Computed values

Within r2SCAN+rVV10 shifted to the HSE06 gap, triclinic AuPdAg2I6 [P-1] is found to have a calculated onset above band gap of 0.14 eV, an onset of direct absorption at 10 per μm of 0.66 eV, a direct absorption at 589 nm of 23 per μm and an efficiency of an ideal solar cell 0.5 μm thick by direct absorption of 13.9 %.
trigonal V8Nb3Hf [P3m1] was studied in r²SCAN, where its colour CIELAB (L*) equals 84, its colour CIELAB (a*) equals -2, its colour CIELAB (b*) equals 2 and its colour CIELAB (C*) equals 3.